Calculated properties

| compound | space group | system | functional | remark | result |
|---|---|---|---|---|---|
| ilmenite-type magnesium metasilicate(0001) | - | film 18.3 angstroms in thickness | RPBE+D3 | doubtful: it includes the strain energy of another functional's geometry | surface energy 1.5 J/m2 |
| tetragonal WNi(101) | P4/mmm | film 10.8 angstroms in thickness | LDA | doubtful: it includes the strain energy of another functional's geometry | surface energy 2.8 J/m2 |
| trigonal MoNbS2Se2 | P3m1 | neutral vacant S site (next to 3 Mo), simulation box of 24 atoms | PBEsol+D3(BJ)-ATM+SOC | - | average DOS within approximately ±0.4 eV of the Fermi level 0.473 states/eV per atom |
| rhombohedral sodium yttrium fluoride (NaYF4) | R-3m | (11-20) face, film 3.8 angstroms in thickness | HSEsol | - | E_vac − E_CBM 1.2 eV |
| orthorhombic ZrSnS4(110) | Imma | film 5.1 angstroms in thickness | PBEsol | - | calculated Eg^dir 1.001 eV |
| monoclinic zirconium tetrabromide (ZrBr4) | P2/c | - | PBE+D3(BJ) | - | mean shortest distance from Br to any other atom 2.570 Å |
| cubic PdAl2 | Fm-3m | - | LDA (VWN) | - | average DOS within approximately ±0.2 eV of the Fermi level 0.391 states/eV per atom; avg. Fermi velocity vF 10.48 10⁵ m/s |
| monoclinic In6As5Sb | Pm | Se replacing As (site 4 of 5), 1 out of 10 | r²SCAN | - | lattice parameter a 7.643 Å; b lattice parameter 4.400 Å; cell length c 10.73 Å; ⟨d⟩ from the doped site to its 4 NNs 2.768 Å; relative change in mean atomic volume 1.563 % |